First-principles data

Crystal	Space group	Case	Theory	Remark	Result
low-density a-InGaZnO₄ (ρ = 5.24 g/cm³)	-	O atom (bonded to 1 In and 2 Ga at 1.86 to 2.17 Å), defect-free, quenched sample 3	LAK on r²SCAN geometries	such values missed their lab check; a learned potential made the glass	quadrupole coupling C_Q of ¹⁷O 2.68 MHz
LiO₃Ta	R3c	LiNbO3-type structure, in compression along [0001], other stresses relaxed	DFT-r2SCAN	-	transverse strain (along [2-1-10], at 0.8% compressive strain) 0.3 %; transverse strain (along [2-1-10], at 2% compressive strain) 0.6 %; transverse strain (along [2-1-10], at 4% compressive strain) 1.2 %; transverse strain (along [2-1-10], at 6% compressive strain) 1.9 %; transverse strain (along [2-1-10], at 8% compressive strain) 2.6 %; transverse strain (along [2-1-10], at 10% compressive strain) 3.3 %
HF-assisted reaction of H2O with Si(SiH₃)₃-H (Si cluster model) that breaks the Si–H bond in aqueous solution	-	3 further explicit waters, etchant at 1 mol/L, associative path	B3LYP-D4/C-PCM	this method missed its lab check	Gibbs energy rise at 25 °C (between the two points that set ωB97M-V's barrier) 146.7 kJ/mol
HfO₂	Pca2₁	Li_Hf center	DD-RSH-CAM	-	distance from the Li atom to its nearest neighbour, O (charge +1) 1.92 Å; displacement of the Li atom from the lattice site (charge +1) 0.53 Å; distance from the Li atom to its nearest neighbour, O (charge 0) 1.84 Å; displacement of the Li atom from the lattice site (charge 0) 0.57 Å; distance from the Li atom to its nearest neighbour, O (charge -1) 1.93 Å; displacement of the Li atom from the lattice site (charge -1) 0.35 Å